DFT results

With HSE06, we obtain for the (010) surface of monticellite (calcium magnesium orthosilicate) (Pnma, orthorhombic) (a half layer of Mg termination above O, from the bulk band edges) an electron affinity of 0.00 eV. Calculations on the La_Al–Hf_Al center in sapphire (aluminum oxide) with HSE06 (remark: Hf_Al–La_Al(+3) may not be converged; shallow levels aren't counted) yield a most positive stable net charge of 3 e.